{"compound": "ScAlO₃ perovskite", "system": "(100) surface, terminated by 2 O, with Sc beneath", "method": "r2SCAN meta-GGA", "position of filled surface states above the valence band edge [eV]": 0.30, "onset of empty surface states below the bulk CB edge [eV]": 1.07, "tensile surface stress τ averaged over in-plane directions [N/m]": 1.7}
{"compound": "Sm₂Ta₂O₇Cl₂", "space_group": "C2/m", "system": "(001) surface, terminated by half a plane of O, with Cl beneath", "method": "r2SCAN meta-GGA", "remark": "4f levels left out", "position of filled surface states above the valence band edge [eV]": 0.36, "tensile surface stress τ averaged over in-plane directions [N/m]": 0.3}
{"compound": "BaPr2ZnO5", "space_group": "I4/mcm", "system": "(101) surface, ending in half a plane of O over Pr", "method": "r2SCAN meta-GGA", "remark": "4f levels left out", "position of filled surface states above the valence band edge [eV]": 0.18, "onset of empty surface states below the bulk CB edge [eV]": 0.21, "tensile surface stress τ averaged over in-plane directions [N/m]": 0.0}
{"compound": "FeNbO₄", "space_group": "C2/m", "system": "(001) surface, O-terminated, with O and FeO beneath", "method": "r2SCAN+U", "position of filled surface states above the valence band edge [eV]": 0.27, "tensile surface stress τ averaged over in-plane directions [N/m]": 4.0}
{"compound": "MgMnSe₂", "space_group": "P4̄m2", "system": "(001) surface, terminated by half a plane of Mg, with Se beneath", "method": "r2SCAN+rVV10", "position of filled surface states above the valence band edge [eV]": 0.95, "tensile surface stress τ averaged over in-plane directions [N/m]": -1.1}
{"compound": "LiRuF₆", "space_group": "R3̄", "system": "(101̄4) surface, F-terminated, with F beneath", "method": "r2SCAN meta-GGA", "position of filled surface states above the valence band edge [eV]": 0.51, "onset of empty surface states below the bulk CB edge [eV]": 0.13, "tensile surface stress τ averaged over in-plane directions [N/m]": 0.1}
{"compound": "HfSi₂O₆", "space_group": "C2/c", "system": "(111̄) surface, O-terminated, with Si beneath", "method": "r2SCAN meta-GGA", "position of filled surface states above the valence band edge [eV]": 0.70, "onset of empty surface states below the bulk CB edge [eV]": 0.34, "tensile surface stress τ averaged over in-plane directions [N/m]": -0.4}
{"compound": "YCuO₃", "space_group": "Pbcm", "system": "(100) surface, YO₂-terminated, with O beneath", "method": "r2SCAN meta-GGA", "position of filled surface states above the valence band edge [eV]": 0.33, "onset of empty surface states below the bulk CB edge [eV]": 0.30, "tensile surface stress τ averaged over in-plane directions [N/m]": 0.3}